crystal; space group; case; functional; remark; result
cubic Rh2ZrSc(110) surface; Fm-3m, no. 225; 4.6 Å slab; r²SCAN; -; "mean distance to the nearest neighbour 2.629 Å; distance between the film's outermost nuclei 2.498 Å; shortest distance between two atoms 2.606 Å"
monoclinic Al2GaCa2(010) surface; C2/m, no. 12; 4.5 Å slab; r²SCAN; -; "mean distance to the nearest neighbour 2.787 Å; distance between the film's outermost nuclei 2.864 Å; shortest distance between two atoms 2.569 Å"
monoclinic RaN2(010) surface; C2/c, no. 15; 6.7 Å slab; r²SCAN; -; "mean distance to the nearest neighbour 1.731 Å; distance between the film's outermost nuclei 5.288 Å; shortest distance between two atoms 1.198 Å"
Ni4ZnAl3; P4/mmm; (110) surface, 8.1 Å film; r²SCAN; -; "mean distance to the nearest neighbour 2.415 Å; distance between the film's outermost nuclei 6.238 Å; shortest distance between two atoms 2.347 Å"
Ga4NP2As; P3m1; (11-20) surface, 5.6 Å film; r²SCAN; -; "mean distance to the nearest neighbour 2.174 Å; distance between the film's outermost nuclei 4.512 Å; shortest distance between two atoms 1.852 Å"
monoclinic CuRbO2(100) surface; C2/c, no. 15; 9.6 Å slab; r²SCAN; -; "mean distance to the nearest neighbour 2.073 Å; distance between the film's outermost nuclei 8.555 Å; shortest distance between two atoms 1.817 Å"
rhombohedral BiSn3LiTe5(11-20) surface; R3m, no. 160; 8.8 Å slab; HSE06; -; "mean distance to the nearest neighbour 2.888 Å; distance between the film's outermost nuclei 6.911 Å; shortest distance between two atoms 2.782 Å"
monoclinic Sc6GeSe2S3(010) surface; C2/m, no. 12; 16.8 Å slab; r²SCAN; -; "mean distance to the nearest neighbour 2.597 Å; distance between the film's outermost nuclei 15.44 Å; shortest distance between two atoms 2.479 Å"
tetragonal Rh2DySi2(100) surface; I4/mmm, no. 139; 4.0 Å slab; PBEsol; -; "mean distance to the nearest neighbour 2.436 Å; distance between the film's outermost nuclei 2.246 Å; shortest distance between two atoms 2.317 Å"
monoclinic SbGaTe3; P21/m, no. 11; 2D slab, 2 ML; HSE06+D3; -; "mean distance to the nearest neighbour 2.660 Å; height between the outermost atoms 20.08 Å; mean spacing of the layers 11.60 Å"
tetragonal AlV3(110) surface; P4/mmm, no. 123; 10.8 Å slab; r²SCAN; -; "mean distance to the nearest neighbour 2.519 Å; distance between the film's outermost nuclei 8.918 Å; shortest distance between two atoms 2.424 Å"
rock-salt ThN(001) surface; Fm-3m, no. 225; 7.7 Å slab; r²SCAN; -; "mean distance to the nearest neighbour 2.522 Å; distance between the film's outermost nuclei 5.131 Å; shortest distance between two atoms 2.478 Å"
trigonal Al2LaBaGe2(11-20) surface; P-3m1, no. 164; 4.3 Å slab; r²SCAN; -; "mean distance to the nearest neighbour 2.762 Å; distance between the film's outermost nuclei 2.548 Å; shortest distance between two atoms 2.453 Å"
tetragonal AgZr4Hf(110) surface; P4/mmm, no. 123; 6.6 Å slab; r²SCAN; -; "mean distance to the nearest neighbour 3.000 Å; distance between the film's outermost nuclei 4.443 Å; shortest distance between two atoms 2.938 Å"
hexagonal AlAuTi(11-20) surface; P-6m2, no. 187; 10.9 Å slab; r²SCAN; -; "mean distance to the nearest neighbour 2.634 Å; distance between the film's outermost nuclei 9.062 Å; shortest distance between two atoms 2.472 Å"
tetragonal SnPb3S2Se2(110) surface; P4/mmm, no. 123; 6.0 Å slab; r²SCAN; -; "mean distance to the nearest neighbour 2.687 Å; distance between the film's outermost nuclei 2.971 Å; shortest distance between two atoms 2.654 Å"
Ni5Al; P-62m; (10-10) surface, 14.9 Å film; r²SCAN; -; "mean distance to the nearest neighbour 2.428 Å; distance between the film's outermost nuclei 13.51 Å; shortest distance between two atoms 2.377 Å"
ZrTaSn2Se8; P2/m; sheet, 1 layer; r²SCAN+D3(BJ); -; "mean distance to the nearest neighbour 2.646 Å; height between the outermost atoms 3.265 Å; lattice constant a 3.726 Å; lattice constant b 13.42 Å"
tetragonal Ag2MgGeTe4(100) surface; I-42m, no. 121; 12.7 Å slab; HSE06; -; "mean distance to the nearest neighbour 2.639 Å; distance between the film's outermost nuclei 12.84 Å; shortest distance between two atoms 2.518 Å"
AlCo3Sc2; -; (10-10) slab, film thickness ~9 Å, plane indexed on the ordered lattice, Fe replacing the outermost Co atoms; PBEsol; -; "mean distance to the nearest neighbour 2.429 Å; height between the outermost atoms 7.306 Å; distance from a replaced site to the nearest atom of the rest of the film 2.340 Å"
tetragonal CuUPO(100) surface; P4/nmm, no. 129; 7.4 Å slab; PBEsol; -; "mean distance to the nearest neighbour 2.223 Å; distance between the film's outermost nuclei 5.881 Å; shortest distance between two atoms 2.129 Å"
GaAl3As3Sb; P3m1; (11-20) surface, 6.1 Å film; HSE06; -; "mean distance to the nearest neighbour 2.461 Å; distance between the film's outermost nuclei 4.907 Å; shortest distance between two atoms 2.404 Å"
In2Pd4Ca; -; (100) slab, film thickness ~8 Å, plane indexed on the ordered lattice, Pb replacing the outermost In atoms; PBEsol; -; "mean distance to the nearest neighbour 2.748 Å; height between the outermost atoms 6.729 Å; distance from a replaced site to the nearest atom of the rest of the film 2.770 Å"
Cs2ReFBr5; I4mm; (100) surface, 3.7 Å film; HSE06; not the ground state; "mean distance to the nearest neighbour 2.630 Å; distance between the film's outermost nuclei 3.600 Å; shortest distance between two atoms 1.931 Å"